First-principles data

When the (001) surface of W2Mo (I4/mmm) (18.9 Å film) is calculated with BLYP, the mean density of states in a window of roughly ±0.2 eV centred on E_F is 0.813 states/eV per atom.
When the (11-20) WC-type TaC surface (P-6m2) (4.5 Å thick layer) is calculated with PBE, the mean density of states in a window of roughly ±0.2 eV centred on E_F is 0.528 states/eV per atom.
When the (110) L21 MnRh2Ge surface (4.3 Å thick layer) is calculated with PBEsol, the mean density of states in a window of roughly ±0.2 eV centred on E_F is 0.637 states/eV per atom, the spin polarization near E_F is 21.00 % and the largest local magnetic moment (spin contribution) is 3.815 μB.
We ran r2SCAN on the (100) orthorhombic Cu3Al surface (Pmmn) (6.4 Å thick layer) and found that its mean density of states in a window of roughly ±0.2 eV centred on E_F is 0.417 states/eV per atom.
We ran PBEsol on the (100) eta2-AlCu surface (10.8 Å thick layer) and found that its mean density of states in a window of roughly ±0.2 eV centred on E_F is 0.317 states/eV per atom.
When the (001) orthorhombic CuS surface (13.7 Å thick layer) is calculated with PBE, the mean density of states in a window of roughly ±0.2 eV centred on E_F is 0.232 states/eV per atom.
When the (0001) hexagonal Re3Ni surface (P63/mmc) (6.6 Å thick layer) is calculated with optB88-vdW, the mean density of states in a window of roughly ±0.2 eV centred on E_F is 1.004 states/eV per atom.
We ran r2SCAN on a (110) thin film of ScRu (thickness ≈ 9 Å, Al substituted for the outermost Sc) and found that its mean density of states in a window of roughly ±0.2 eV centred on E_F is 0.934 states/eV per atom.
When AgCuAl2 (P4mm) is calculated with r2SCAN, the mean density of states in a window of roughly ±0.2 eV centred on E_F is 0.344 states/eV per atom.
When a (110) thin film of TiNiGe2 (thickness ≈ 10 Å, indices referred to the ordered cell) is calculated with PBEsol, the mean density of states in a window of roughly ±0.2 eV centred on E_F is 0.654 states/eV per atom.
We ran PBEsol on the (010) orthorhombic TiVSi4 surface (Amm2) (7.0 Å thick layer) and found that its mean density of states in a window of roughly ±0.2 eV centred on E_F is 0.526 states/eV per atom.
We ran PBE+D3(BJ) on a 2D slab of monoclinic LuTaS2Se2 (Pm) (thickness 1 layer) and found that its mean density of states in a window of roughly ±0.2 eV centred on E_F is 0.129 states/eV per atom.